Simulation summary

compound, space group, case, functional, result
BiInNiCo, Pmn21, -, rMGGAC, density of electronic states g(E) within roughly 0.4 eV on either side of the Fermi level 0.697 states/eV per atom
HfZr2GeO8, I-4, periodic 1/1 multilayer, PBEsol, strong-absorption edge at α = 10 × 10⁴ cm⁻¹ 4.556 eV; power reflection coefficient at 589 nm 16.30 %; refractive index at a wavelength of 589 nm 2.354; extinction coefficient at 589 nm 0.000; refractive index at a wavelength of 193 nm 2.664; extinction coefficient at 193 nm 1.033